Crystal & Space group & Functional & Remark & Largest atomic moment [μB] & Magnetisation [T] & Size of the spin polarisation at Fermi level [%] & Lead of parallel spins over the best other order [meV per magnetic atom] \\
\hline
Hg$_2$Rh$_5$RuTi$_7$ & #107 & DFT-r2SCAN & the magnetic order is undecided & 0.83 & 0.04 & 0.00 & -6 \\